DFT results

r2SCAN meta-GGA gives La2CuP2O [C2/m, #12] (at 600 K) a κ-weighted median phonon group velocity for transport along the most conductive direction of 1.9 km s⁻¹ and a median τ of heat-carrying phonons along the κ_max direction of 4.5 ps.
r2SCAN+rVV10 gives USb2O6 [C2/m] (at 300 K) a κ-weighted median phonon group velocity for transport along the most conductive direction of 2.1 km s⁻¹ and a median τ of heat-carrying phonons along the κ_max direction of 6.8 ps.
r2SCAN+U predicts that goethite (iron(III) oxyhydroxide) [Pnma, #62] (at 300 K) has a κ-weighted median phonon group velocity for transport along the most conductive direction of 3.1 km s⁻¹ and a median τ of heat-carrying phonons along the κ_max direction of 5.9 ps.
r2SCAN+U gives Fe(PO4)F [C2/c] (at 600 K) a κ-weighted median phonon group velocity for transport along the most conductive direction of 2.7 km s⁻¹ and a median τ of heat-carrying phonons along the κ_max direction of 1.9 ps.
r2SCAN+rVV10 gives YInS3 [P21/m, #11] (at 300 K) a κ-weighted median phonon group velocity for transport along the most conductive direction of 1.8 km s⁻¹ and a median τ of heat-carrying phonons along the κ_max direction of 12 ps.
r2SCAN+U gives Ca2NiTe4O10Cl2 [P-1, #2] (at 300 K) a median speed of heat-carrying phonons along the lowest-κ direction of 1.3 km s⁻¹ and a median relaxation time τ of the heat carriers in the most thermally resistive direction of 5.0 ps.
r2SCAN meta-GGA predicts that AgSnTeO6 [C2/c, #15] (at 600 K) has a κ-weighted median phonon group velocity for transport along the most conductive direction of 2.1 km s⁻¹ and a median τ of heat-carrying phonons along the κ_max direction of 6.0 ps.
r2SCAN meta-GGA gives CaIn2O4 (calcium indium oxide) [Pnma, #62] (at 300 K) a median speed of heat-carrying phonons along the lowest-κ direction of 2.2 km s⁻¹ and a median relaxation time τ of the heat carriers in the most thermally resistive direction of 6.4 ps.